First-principles data

hexagonal Co3GaSc2 [P6_3/mmc, hexagonal]
functional: r2SCAN
elastic shear modulus: 49 GPa
Young's modulus E: 130 GPa

TiTaC2 [R-3m], face: (0 0 1)
functional: r2SCAN
surface energy of the most stable (001) termination: 3.20 J/m^2
work function of the most stable (001) termination: 4.56 eV

tetragonal hafnium oxysulfide [P4/nmm, tetragonal]
functional: HSE06
computed Eg^dir: 1.99 eV
computed band gap including spin-orbit coupling: 1.87 eV

triclinic Hf3In4O12 [P-1, triclinic]
functional: HSE06
formation energy from the elements: -2.52 eV atom⁻¹

zircon-type LuVO4 [I41/amd]
functional: r2SCAN
theoretical density: 6.30 g/cm³
energy above the convex hull of competing phases: -195 meV per atom
atomisation energy per atom: 6.64 eV atom⁻¹
measured: density = 6.266 g/cm³ (zircon-type, single crystal, 296 K, X-ray density, single-crystal X-ray diffraction)

KThPt4 [R-3m]
functional: r2SCAN
bulk modulus K: 119 GPa

rhombohedral dinickel trioxide [R-3, rhombohedral]
functional: r²SCAN+U
magnetic moment: 0.40 μB/atom

rhombohedral ordered CoSe0.5S1.5 [R-3, rhombohedral]
functional: r2SCAN
maximum magnetic moment on an individual atom: 1.29 μ_B
magnetisation μ0M: 0.26 T
spin polarization ratio at the Fermi energy (absolute value): 100 %
E(lowest non-FM order) − E(FM): 68 meV per magnetic atom

hexagonal B4Co11Dy3 [P6/mmm, hexagonal]
functional: r2SCAN
remark: 4f levels left out
computed electronic band gap: 0.00 eV

rhombohedral CaCdHfO6Pb [R3, rhombohedral]
functional: r2SCAN
theoretical density: 7.63 g/cm³
energy above the convex hull of competing phases: 42 meV per atom
atomisation energy per atom: 5.28 eV atom⁻¹

trigonal Se4TaW [P-3m1, trigonal]
functional: rVV10
magnetic moment: 0.00 μB/atom

Ba2ZnNiO5 [P-6m2]
functional: r²SCAN+U
computed Eg^dir: 1.68 eV

CdZn3Te4 [P-43m], neutral Te vacancy, Te-rich
functional: r²SCAN+rVV10
formation energy: 3.05 eV

triclinic BeGaGe4HNa4O13 [P1, triclinic]
functional: r2SCAN
bulk modulus K: 50 GPa

Rb32HfTi7O32 [P1]
functional: r²SCANh
V/N: 21.5 Å³/atom

orthorhombic In2PdY [Cmcm, orthorhombic], (041) face
functional: r2SCAN
workfunction: 3.80 eV